Calculated properties

r2SCAN on HSE06 geometries predicts that a Zr(Al)-Y(Al) pair in AlN (charge 0, spin 1/2, about Cs symmetry, nucleus: Al with 4 N at 1.82 to 1.91 Å, 3.29 Å from the atom with the most spin, mean of 2 alike) (remark: the isotropic part lacks core polarization) has a ²⁷Al isotropic hyperfine coupling constant of 5.07 MHz and an axial part b of the aluminum-27 hyperfine interaction (A∥ = A_iso + 2b) of 0.98 MHz.